- Ag3Cu3Sn2 [Pmm2]: PBE energy of formation 0.1 eV per atom
- Zn₂Cd₂Te₃Se [R3m]: r2SCAN (remark: doubtful: it includes the strain energy of another functional's geometry) energy of formation -0.5 eV per atom